| formula | symmetry | method | plasma frequency [eV] | rms Fermi velocity [×10⁵ m/s] | resistivity times mean free path [×10⁻¹⁶ Ω m²] | lowest plasma frequency [eV] | highest plasma frequency [eV] | resistivity times mean free path along best axis [×10⁻¹⁶ Ω m²] |
|---|---|---|---|---|---|---|---|---|
| Ba2Mg3GaGe4 | P-4m2 | r²SCAN | 4.31 | 9.36 | 28.4 | 0.53 | 5.27 | 19.1 |
| orthorhombic ErFe6Ga6 | #71 | r²SCAN | 3.10 | 3.70 | 22.6 | 2.50 | 3.92 | 16.8 |
| tetragonal Ag8P | #139 | r²SCAN | 4.76 | 7.53 | 17.1 | 4.74 | 4.81 | 16.4 |
| orthorhombic SrAu5Sb2 | #71 | r²SCAN | 4.51 | 7.36 | 18.7 | 4.10 | 4.94 | 15.9 |
| tetragonal Sc4HfRh5 | #123 | r²SCAN | 4.40 | 4.90 | 13.6 | 4.28 | 4.46 | 13.0 |
| monoclinic Ba8Au2O | #12 | r2SCAN+rVV10 | 1.32 | 2.16 | 65.8 | 1.21 | 1.40 | 57.0 |
| orthorhombic SrTi3Bi4 | #69 | r2SCAN+rVV10 | 2.39 | 4.06 | 35.4 | 0.53 | 2.92 | 23.9 |
| orthorhombic YSc4Sb5 | #71 | r2SCAN+rVV10 | 2.60 | 6.96 | 51.6 | 2.59 | 2.61 | 51.3 |